DFT results

With DFT-r2SCAN, we obtain for Mn<sub>3</sub>O<sub>2</sub>Se (No. 15) an average volume per atom of 15.7 Å3/atom.